{"formula": "Fe2Rh3Si", "sg": "P4/nmm", "xc": "r2SCAN", "magnetization M [μB/atom]": 1.39}
{"formula": "Ta2MoN5", "sg": "Pnma", "xc": "r2SCAN", "mean atomic volume [Å^3/atom]": 9.7}
{"formula": "Zr2PON", "sg": "P-3m1", "xc": "r2SCAN+rVV10", "calculated density [g/cm3]": 5.57, "energy relative to competing phases [meV per atom]": 37, "cohesion energy [eV atom⁻¹]": 6.88}
{"formula": "CdIn2PbAs4", "sg": "I-42m", "xc": "r2SCAN+rVV10", "magnetization M [μB/atom]": 0.00}